Computed values

Q: What does RPBE give for Br segregated at the Σ5 (310)[001] symmetric tilt grain boundary in bcc Mo (one solute atom per 0.78 nm²) (remark: the same calculation in r2SCAN missed its lab check)?
A: The minimum segregation energy over all sites, relative to a substitutional site in bulk Mo (negative if bound) is -1.33 eV.